DFT results

alpha-aluminum(III) oxide, Ta-on-Al substitution, Δμi = 0 for all elements, relative to the elemental phases | HSE06 (remark: a hybrid suits this metal reservoir poorly; not checked against measurements) | defect formation energy E^f for a mid-gap Fermi level: 3.60 eV | preferred defect charge q with the electron chemical potential at mid-gap: 2 e | energy of formation for net charge +2 with the electron chemical potential at the VBM: -4.51 eV | energy of formation for net charge +1 with the electron chemical potential at the VBM: -0.09 eV | energy of formation for net charge 0 with the electron chemical potential at the VBM: 5.40 eV | energy of formation for net charge -1 with the electron chemical potential at the VBM: 12.15 eV
aluminium nitride, Se-on-N substitution, Δμi = 0 for all elements, relative to the elemental phases | r2SCAN with HSE06 band edges (remark: not converged with the cell's size; not checked against measurements) | defect formation energy E^f for a mid-gap Fermi level: 3.92 eV | preferred defect charge q with the electron chemical potential at mid-gap: 1 e
zinc-blende Ge0.5Si0.5, Ce-on-Si substitution, Δμi = 0 for all elements, relative to the elemental phases | HSE06 (remark: a hybrid suits this metal reservoir poorly; not checked against measurements) | defect formation energy E^f for a mid-gap Fermi level: 1.32 eV | preferred defect charge q with the electron chemical potential at mid-gap: -1 e | energy of formation for net charge -1 with the electron chemical potential at the VBM: 1.86 eV
zinc-blende GaAs in F-43m, Rh on Ga's site, with the pure elements as reservoirs | rev-vdW-DF2 with HSE06 band edges (remark: not checked against measurements) | defect formation energy E^f for a mid-gap Fermi level: 1.71 eV | preferred defect charge q with the electron chemical potential at mid-gap: 0.00 e
hexagonal molybdenum(IV) telluride, Sb-on-Te substitution, Δμi = 0 for all elements, relative to the elemental phases | rev-vdW-DF2 with HSE06 band edges (remark: not checked against measurements) | defect formation energy E^f for a mid-gap Fermi level: 0.90 eV | preferred defect charge q with the electron chemical potential at mid-gap: -1 e
zinc-blende boron monophosphide, C-on-B substitution, Δμi = 0 for all elements, relative to the elemental phases | r2SCAN with HSE06 band edges (remark: not checked against measurements) | defect formation energy E^f for a mid-gap Fermi level: 2.27 eV | preferred defect charge q with the electron chemical potential at mid-gap: 1 e
InAl7N8 in Cm, Cl on N's site, an ordered alloy, on the 2a site with 4 Al neighbours at a mean 1.94 Å, with the pure elements as reservoirs | rev-vdW-DF2 with HSE06 band edges (remark: a lower state may be missing; not converged with the cell's size; not checked against measurements) | defect formation energy E^f for a mid-gap Fermi level: 1.84 eV | preferred defect charge q with the electron chemical potential at mid-gap: 2 e
Al7BN8 in Cm, Ti-on-B substitution, ordered alloy, elemental reference states for all atomic chemical potentials | rev-vdW-DF2 with HSE06 band edges (remark: not converged with the cell's size; not checked against measurements) | defect formation energy E^f for a mid-gap Fermi level: -2.03 eV | preferred defect charge q with the electron chemical potential at mid-gap: 1 e
rhombohedral germanium(II) telluride, Pb-on-Ge substitution, Δμi = 0 for all elements, relative to the elemental phases | rev-vdW-DF2 with HSE06 band edges (remark: not checked against measurements) | defect formation energy E^f for a mid-gap Fermi level: -0.15 eV | preferred defect charge q with the electron chemical potential at mid-gap: 0.00 e
zinc-blende aluminum monophosphide in F-43m, As-on-P substitution, Δμi = 0 for all elements, relative to the elemental phases | rev-vdW-DF2 with HSE06 band edges (remark: not checked against measurements) | defect formation energy E^f for a mid-gap Fermi level: 0.34 eV | preferred defect charge q with the electron chemical potential at mid-gap: 0.00 e
4H-carborundum, Cl-on-C substitution, 2b site, 4 Si neighbours, mean distance 1.88 Å, μi = μi(elemental phase) | rev-vdW-DF2 with HSE06 band edges (remark: not converged with the cell's size; an unsure finite-size correction; not checked against measurements) | defect formation energy E^f for a mid-gap Fermi level: 4.70 eV | preferred defect charge q with the electron chemical potential at mid-gap: 3 e
tetragonal magnesium difluoride, Si interstitial defect, Δμi = 0 for all elements, relative to the elemental phases | HSE06 (remark: a lower state may be missing; not checked against measurements) | defect formation energy E^f for a mid-gap Fermi level: 3.99 eV | preferred defect charge q with the electron chemical potential at mid-gap: 2 e | energy of formation for net charge +4 with the electron chemical potential at the VBM: -14.56 eV | energy of formation for net charge +2 with the electron chemical potential at the VBM: -5.47 eV | energy of formation for net charge +1 with the electron chemical potential at the VBM: 1.12 eV | energy of formation for net charge 0 with the electron chemical potential at the VBM: 8.06 eV
wurtzite GaN in P63mc, H on N's site, with the pure elements as reservoirs | rev-vdW-DF2 with HSE06 band edges (remark: not checked against measurements) | defect formation energy E^f for a mid-gap Fermi level: 2.94 eV | preferred defect charge q with the electron chemical potential at mid-gap: 2 e
tungstenite (tungsten(IV) sulfide) in P6_3/mmc, Cr interstitial defect, Δμi = 0 for all elements, relative to the elemental phases | r2SCAN+rVV10 with HSE06 band edges (remark: a lower state may be missing; not checked against measurements) | defect formation energy E^f for a mid-gap Fermi level: 1.62 eV | preferred defect charge q with the electron chemical potential at mid-gap: 1 e
lead zirconate titanate 50/50 in R3m, F interstitial defect, Δμi = 0 for all elements, relative to the elemental phases | rev-vdW-DF2 with HSE06 band edges (remark: a lower state may be missing; not checked against measurements) | defect formation energy E^f for a mid-gap Fermi level: -1.60 eV | preferred defect charge q with the electron chemical potential at mid-gap: -1 e
Aurivillius-phase SrBi2Ta2O9 in Cmc21, Nb on Bi's site, with the pure elements as reservoirs | r2SCAN with HSE06 band edges (remark: not checked against measurements) | defect formation energy E^f for a mid-gap Fermi level: -4.60 eV | preferred defect charge q with the electron chemical potential at mid-gap: 2 e
ordered Hf0.5Zr0.5O2 in P-1, B-on-Hf substitution, ordered alloy, elemental reference states for all atomic chemical potentials | rev-vdW-DF2 with HSE06 band edges (remark: not checked against measurements) | defect formation energy E^f for a mid-gap Fermi level: 5.36 eV | preferred defect charge q with the electron chemical potential at mid-gap: -1 e
2H-tungsten(IV) selenide, F-on-Se substitution, Δμi = 0 for all elements, relative to the elemental phases | rev-vdW-DF2 with HSE06 band edges (remark: not checked against measurements) | defect formation energy E^f for a mid-gap Fermi level: -0.44 eV | preferred defect charge q with the electron chemical potential at mid-gap: 1 e
tetragonal rutile tin(IV) oxide, Al interstitial defect, Δμi = 0 for all elements, relative to the elemental phases | r2SCAN with HSE06 band edges (remark: a lower state may be missing; an unsure finite-size correction; not checked against measurements) | defect formation energy E^f for a mid-gap Fermi level: -5.14 eV | preferred defect charge q with the electron chemical potential at mid-gap: 3 e
orthorhombic germanium(II) selenide, As-on-Se substitution, Δμi = 0 for all elements, relative to the elemental phases | HSE06 (remark: not checked against measurements) | defect formation energy E^f for a mid-gap Fermi level: 0.94 eV | preferred defect charge q with the electron chemical potential at mid-gap: -1 e | energy of formation for net charge 0 with the electron chemical potential at the VBM: 1.46 eV | energy of formation for net charge -1 with the electron chemical potential at the VBM: 1.62 eV
C40 moly disilicide, Li interstitial defect, Δμi = 0 for all elements, relative to the elemental phases | HSE06 (remark: an unsure finite-size correction; a lower state may be missing; not checked against measurements) | defect formation energy E^f for a mid-gap Fermi level: 4.33 eV | preferred defect charge q with the electron chemical potential at mid-gap: 1 e | energy of formation for net charge +1 with the electron chemical potential at the VBM: 4.06 eV
red copper oxide in Pn-3m, Co interstitial defect, Δμi = 0 for all elements, relative to the elemental phases | r2SCAN with HSE06 band edges (remark: a lower state may be missing; not checked against measurements) | defect formation energy E^f for a mid-gap Fermi level: 2.18 eV | preferred defect charge q with the electron chemical potential at mid-gap: 1 e
α-tin(II) oxide in P4/nmm, As-on-Sn substitution, Δμi = 0 for all elements, relative to the elemental phases | r2SCAN+rVV10 with HSE06 band edges (remark: an unsure finite-size correction; not checked against measurements) | defect formation energy E^f for a mid-gap Fermi level: 1.76 eV | preferred defect charge q with the electron chemical potential at mid-gap: 1 e
ordered In0.75Al0.25As in P-43m, B-on-In substitution, ordered alloy, elemental reference states for all atomic chemical potentials | rev-vdW-DF2 with HSE06 band edges (remark: not checked against measurements) | defect formation energy E^f for a mid-gap Fermi level: 1.34 eV | preferred defect charge q with the electron chemical potential at mid-gap: 0.00 e
zinc-blende InP in F-43m, Er on In's site, with the pure elements as reservoirs | rev-vdW-DF2 with HSE06 band edges (remark: the guest's 4f shell is frozen; not checked against measurements) | defect formation energy E^f for a mid-gap Fermi level: -1.17 eV | preferred defect charge q with the electron chemical potential at mid-gap: 0.00 e
cubic perovskite strontium titanium trioxide, Co interstitial defect, Δμi = 0 for all elements, relative to the elemental phases | rev-vdW-DF2 with HSE06 band edges (remark: a lower state may be missing; not checked against measurements) | defect formation energy E^f for a mid-gap Fermi level: 1.99 eV | preferred defect charge q with the electron chemical potential at mid-gap: 2 e
orthorhombic diantimony triselenide in Pnma, As-on-Sb substitution, 4c Wyckoff site, 5 Se neighbors at an average of 2.84 Å, chemical potentials referenced to the elemental phases (Δμi = 0) | rev-vdW-DF2 with HSE06 band edges (remark: not checked against measurements) | defect formation energy E^f for a mid-gap Fermi level: 0.39 eV | preferred defect charge q with the electron chemical potential at mid-gap: 0.00 e
zinc-blende CdS in F-43m, Mo on Cd's site, with the pure elements as reservoirs | r2SCAN with HSE06 band edges (remark: not checked against measurements) | defect formation energy E^f for a mid-gap Fermi level: 1.47 eV | preferred defect charge q with the electron chemical potential at mid-gap: 2 e
zinc-blende ZnSe in F-43m, Ti on Zn's site, with the pure elements as reservoirs | rev-vdW-DF2 with HSE06 band edges (remark: not checked against measurements) | defect formation energy E^f for a mid-gap Fermi level: 0.17 eV | preferred defect charge q with the electron chemical potential at mid-gap: 1 e
cubic boron monoarsenide, Ga-on-B substitution, Δμi = 0 for all elements, relative to the elemental phases | HSE06 (remark: not checked against measurements) | defect formation energy E^f for a mid-gap Fermi level: 1.03 eV | preferred defect charge q with the electron chemical potential at mid-gap: 0.00 e | energy of formation for net charge 0 with the electron chemical potential at the VBM: 1.03 eV
molybdenite (moly disulfide) in P6_3/mmc, Si-on-S substitution, Δμi = 0 for all elements, relative to the elemental phases | rev-vdW-DF2 with HSE06 band edges (remark: not checked against measurements) | defect formation energy E^f for a mid-gap Fermi level: 2.99 eV | preferred defect charge q with the electron chemical potential at mid-gap: -1 e
baddeleyite-type hafnium(IV) oxide, Mo interstitial defect, Δμi = 0 for all elements, relative to the elemental phases | r2SCAN with HSE06 band edges (remark: a lower state may be missing; not checked against measurements) | defect formation energy E^f for a mid-gap Fermi level: 4.20 eV | preferred defect charge q with the electron chemical potential at mid-gap: 2 e